First-principles data

1. monoclinic AgSe (C2/c, no. 15): DFT (LDA) average volume per atom 19.9 Å^3/atom
2. trigonal TaNbC (P3m1, no. 156), (11-20) facet, film 4.7 angstroms in thickness: DFT-PBE electronic density of states near the Fermi level (within about 0.2 eV) 0.797 states/eV per atom